1. thermal ALD of RhAl on Al/Rh-terminated RhAl(110) from Rh(Me-amd)(CO)2, then Al(C2H5)3, doses: 10 Pa for 2 s then 100 Pa for 10 s, with 5 s purges, Me-amd: N,N'-dimethylacetamidinate: a mean-field microkinetic model on rev-vdW-DF2 (worse than guessing on published processes) (remark: this model missed its lab check; growth from the precursor alone may be false; the precursor already loosens a ligand as it lands; the model has no sink for the precursor's carbon, so any that stays limits growth; by-products leave only because the model's crowding weakens their binding; unlimited, CVD-like growth from an endless supply of gas, off the film's composition, with solid AlN favoured) net number of Al atoms deposited per unit area per cycle at 200 °C 0.049 atoms/nm², net number of Rh atoms deposited per unit area per cycle at 200 °C 570 atoms/nm²
2. Hf0.5Zr0.5O2 in the tetragonal P42/nmc phase with 6.25% magnesium and 6.25% tungsten substitution on the cation sublattice, relaxed lattice parameters and positions (zero stress), one Hf14Zr14Mg2W2O64 SQS, no configurational averaging: PBEsol (remark: not checked against measurements; the tetragonal cell is distorted, and is tetragonal only on average) orientationally averaged ε∞ 5.32
3. amorphous indium gallium zinc oxide with an atomic ratio of In:Ga:Zn = 3:1:1, In atom (bonded to 5 O; 3.19 Å from the defect) at an O vacancy (charge +2; the missing O was bonded to 2 In and 1 Ga; nearest metals Ga at 2.1 Å, In at 2.2 Å, In at 2.3 Å, In at 3.2 Å and Zn at 3.3 Å): HSE06 on r2SCAN geometries (remark: such values missed their lab check, which had only other elements; a learned potential made the glass; includes a lasting rearrangement of the glass) ¹¹⁵In C_Q 165 MHz
4. α-quartz SiO2 [#154], Hf_Si–Zr_Si pair, charge +1, spin 1/2, about C1 symmetry, nucleus: Zr with 6 O at 1.90 to 2.82 Å, part of the defect, 2.19 Å from the atom with the most spin: PBEsol on HSE06 geometries CQ(⁹¹Zr) -62.2 MHz, spin density integrated over the atom's Voronoi cell -0.016 electrons
5. bare bixbyite In2O3(111) slab, etch step CH2F2(g) → CH2F (on 1 O) + F (on 2 In) (CH2F2 breaking its C-F bond), A_cell = 1.78 nm²: transition-state theory on RPBE//r2SCAN+rVV10 (remark: not checked against measurements) log10 of the reaction rate per free site in s⁻¹ from the gas phase at 1 Torr and 25 °C -24.5, log10 of the reaction rate per free site in s⁻¹ from the gas phase at 1 Torr and 250 °C -13.0, log10 of the reaction rate per free site in s⁻¹ from the gas phase at 1 Torr and 600 °C -6.7
6. bimolecular gas-phase exchange SiBr4 + SiH2Cl2 → SiHBr3 + SiHBrCl2: ωB97X-D3(BJ) internuclear separation of the reacting Si–Br bond in the first reactant 2.18 angstrom, Mayer bond index for the Si-Br bond that reacts in the first reactant 1.26, Hirshfeld charge of Si in the first reactant 0.25 e, Si–H bond length (reacting bond, second reactant) 1.47 angstrom, MBO(Si–H) for the reacting bond in the second reactant 0.94, q(Si) (Hirshfeld, second reactant) 0.35 e
7. (2×1) O overlayer of 0.5 ML coverage on Mo(110), O in threefold hollows, one impact of a neutral 35 eV Ar atom, incident along the normal, on a line that passes 0.97 Å from Mo 0.1 Å below the top and 1.70 Å from Mo at the top, slab at 0 K, depths below the host's highest atom, negative above it: r2SCAN molecular dynamics (remark: one trajectory, not a mean) projectile dNN (t = 1 fs) 3.75 angstrom, projectile dNN (t = 6 fs) 3.28 angstrom, projectile dNN (t = 11 fs) 2.88 angstrom, projectile dNN (t = 16 fs) 2.34 angstrom, projectile dNN (t = 21.1 fs) 1.80 angstrom, projectile dNN (t = 25.4 fs) 1.57 angstrom
8. Zr adatom on the Si-terminated C49 ZrSi2(130) surface, without reconstruction, thermodynamically most stable termination: RPBE (remark: not checked against measurements; its lowest form is Si vacancy plus Si adatom plus Zr adatom; may depend on the cell's size; uses lower magnetic states in which it wasn't relaxed; this ideal face wouldn't be stable in equilibrium) E_f,eff (300 °C, stoichiometric bulk reference) 1.58 eV
9. O2 adsorbed on Rh(211) precovered with hexafluoroacetylacetonate at 1.7 per nm², 1.78 nm² cell, hfac: hexafluoroacetylacetonate: RPBE//rev-vdW-DF2 (remark: the same calculation in rev-vdW-DF2 missed its lab check on clean surfaces; the layer has a lower arrangement that the search missed; the search may have missed a lower arrangement of the layer) adsorption energy E_ads (negative = bound) -1.25 eV
10. amorphous In-Ga-O with In:Ga = 1:5, O atom (neighbours Ga at 1.84 Å (which has 4 O), Ga at 1.90 Å (5 O), Ga at 2.00 Å (5 O)), quenched sample no. 2, free of defects, convolved with a 1 eV broadening function, energies calibrated on the observed peak of ZnO: LAK with a full core hole on r2SCAN geometries (remark: not checked against measurements; a learned potential made the glass) cross section at the 1st of 2 maxima in the O K-edge NEXAFS spectrum 1.33 Mb, σ_peak (O K-edge, 2nd of 2 peaks) 0.80 Mb
11. Cu grown on Cu(111) by thermal [Cu(Me-amd)]2/CH3CH2OH ALD, doses: 10 Pa for 2 s then 100 Pa for 10 s, with 5 s purges, Me-amd: N,N'-dimethylacetamidinate: a mean-field microkinetic model on r2SCAN+rVV10//rev-vdW-DF2 (worse than guessing on published processes) (remark: this model missed its lab check; the precursor already loosens a ligand as it lands; the model has no sink for the precursor's carbon, so any that stays limits growth; no sign that the precursor is stable) T_max of the ALD window (temperature scan from 50 to 400 °C) 75 °C
12. amorphous indium gallium zinc oxide with an atomic ratio of In:Ga:Zn = 2:1:3, O atom (bonded to 2 In, 1 Ga and 1 Zn; to 1 In, 1 Ga and 1 Zn without the defect; 2.82 Å from the defect) at interstitial H (charge -1; as a hydroxyl; nearest metals Zn at 2.3 Å, Zn at 2.3 Å, Zn at 2.5 Å, Zn at 2.6 Å and Zn at 2.8 Å): r2SCAN (remark: not checked against measurements; a learned potential made the glass; metals trap two of the electrons, and in HSE06 such forms are almost never as stable as charge +1; includes a lasting rearrangement of the glass; without the cell's charged background, about 0.2 eV higher per unit of positive charge; with the core hole its sign may differ) O 1s XPS binding energy shift (initial-state approximation) referenced to the mean of all O sites in the defect-free film -0.11 eV, initial-state oxygen 1s core-electron binding energy minus that of the same atom without the defect -0.17 eV
13. Al(C2H5)2(acac) adsorbed on Al/Cu-terminated η2-CuAl(001) (axes b < c < a), acac: acetylacetonate: RPBE//rev-vdW-DF2 (remark: the same calculation in rev-vdW-DF2 missed its lab check) adsorption energy E_ads (negative = bound) -0.29 eV, formation energy (reference phases: Al(s), CH4(g), H2O(g), H2(g)) 7.43 eV
14. bulk CdTe (F-43m) in which 6.25% of the cadmium sites are occupied by aluminum (impurity density 9.0×10²⁰ cm⁻³), neutral dopants in a periodic supercell, lattice constants fixed at the undoped r2SCAN+rVV10 values, without SOC: HSE06 on r2SCAN geometries (remark: not checked against measurements) εF − εc for rigid undoped-host bands at matched electron concentration 1.191 eV, rigid-band DOS at EF of the host at the same n-type carrier concentration 4.8e+21 per eV per cm³
15. amorphous In-Ga oxide (In:Ga = 1:1), random O atom, defect-free: LAK with a full core hole on r2SCAN geometries (remark: such values missed their lab check; a learned potential made the glass) O K-edge onset for O bonded to 3 In (σ = 0.25 Mb, 1 eV broadening, calibrated to expt. ZnO peak, avg. of 7 sites) 531.38 eV, O K-edge absorption onset averaged over the 6 sites bonded to 3 In and 1 Ga (0.25 Mb threshold, 1 eV broadening, calibrated to the measured ZnO peak) 532.07 eV, O K-edge onset for O bonded to 4 In (σ = 0.25 Mb, 1 eV broadening, calibrated to expt. ZnO peak, avg. of 3 sites) 531.74 eV, O K-edge absorption onset averaged over the 17 sites bonded to 1 In and 2 Ga (0.25 Mb threshold, 1 eV broadening, calibrated to the measured ZnO peak) 532.30 eV, normalized first moment of the O K-edge absorption spectrum over 528–548 eV (1 eV broadening, calibrated to the measured ZnO peak, 64-site average) 538.52 eV, O K-edge XANES centroid energy (min. of 64 sites, range 528–548 eV, broadening 1 eV, calibrated to the expt. ZnO peak) 537.81 eV
16. amorphous indium gallium zinc oxide with an atomic ratio of In:Ga:Zn = 2:3:1, Ga atom (neighbours O at 1.85, 1.92, 1.94 and 2.00 Å; H at 1.70 Å; nearest metal Ga at 2.90 Å; 1.7 Å from the defect) at interstitial H (charge -1; as H on metal; nearest metals Ga at 1.7 Å, Zn at 1.8 Å, Ga at 2.7 Å, Ga at 3.1 Å and In at 3.2 Å): r2SCAN ΔSCF (remark: not checked against measurements; a learned potential made the glass; usually not the lowest form at this charge; without the cell's charged background, about 0.2 eV higher per unit of positive charge) Ga 2p BE shift vs. mean Ga BE of the defect-free film -0.13 eV
17. substitutional Al (Ni site) at the (111) twin boundary of NiSi in the MnP structure, solute coverage 2.63 atoms/nm²: r2SCAN + Landauer transport (remark: this method missed its lab check on pure metals' clean boundaries; the solute changed the boundary's structure; may not be converged) excess specific resistance relative to the clean boundary -0.23 fΩ m², resistance–area product (RA) 1.33 fΩ m², R̄ 44.8 %, area-normalised Landauer conductance, G/A 0.3380 ×10¹⁵ S/m²
18. SiF4 adsorbed on Si/Ti-terminated C54-TiSi2(131) (axes a < b < c): r2SCAN+rVV10//rev-vdW-DF2 (remark: the same calculation in rev-vdW-DF2 missed its lab check on binding energies) ΔG of adsorption at 200 °C and a pressure of 10 Pa, harmonic adsorbate model 0.48 eV, ΔG of adsorption at 300 °C and a pressure of 10 Pa, harmonic adsorbate model 0.70 eV, ΔG of adsorption at 400 °C and a pressure of 10 Pa, harmonic adsorbate model 0.91 eV
19. monoclinic InGaZnO4 [#10], Sn_Ga–V_Ga pair, cation-ordered structure, total magnetic moment 1 μB for q = -1 and 0 μB for q = -2: r2SCAN (remark: one charge is never the lowest (negative U); this method missed its lab check) trap level Et − Ev (−/2−) 0.72 eV, trap depth Ec − Et (−/2−) 1.07 eV
20. initially bare monoclinic WO3(001), after replacing 0.9 O per nm² by 2 Cl each, 1.08 nm² cell: r2SCAN+rVV10 modification-induced vacuum level shift, measured against the potential deep inside the slab 0.30 eV
21. gallium dangling bond bonded to three N with Zn substituted for the gallium atom, near the interface of Si3N4 on the polar faces of GaN, interface 1 (Si3N4 on Ga-polar GaN(0001)), 0.6 Å into the GaN: HSE06 (remark: one site in one model; shallow levels aren't counted) thermodynamically stable charge state for all Fermi levels in the GaN gap 0.00 e
22. an O vacancy near the interface of Al2O3 on cation-terminated In0.5Ga0.5As(001), 2.0 Å into the amorphous Al2O3 from interface 1, the upper cation-terminated (001) face of In0.5Ga0.5As against Al2O3, total charge 0, reaction: the O vacancy + H2 → 2 H on its cations: r2SCAN+rVV10 + transition-state theory with a kT/h prefactor (remark: one path at one site in one model; not checked against measurements) log10 of the ZPE-corrected forward rate constant in s⁻¹ at 125 °C 3.9, log10 of the ZPE-corrected forward rate constant in s⁻¹ at 400 °C 7.8, log10 of the reverse-reaction rate per second with zero-point vibrational energy correction, 125 °C -8.9, log10 of the reverse-reaction rate per second with zero-point vibrational energy correction, 400 °C 0.2
23. reactant complex of the gas-phase insertion Ti(CH3)2Cp2 + SiH2 → Ti(SiH2CH3)(CH3)Cp2, singlet state: ωB97M-V//ωB97X-D3(BJ) (remark: not checked against measurements) H(298 K) − ΣH(free reactants, 298 K) -49.9 kJ mol⁻¹
24. AlP [F-43m]: r2SCAN lattice parameter a 5.474 angstrom; vs measured: a = 5.451 Å (sphalerite, 298 K)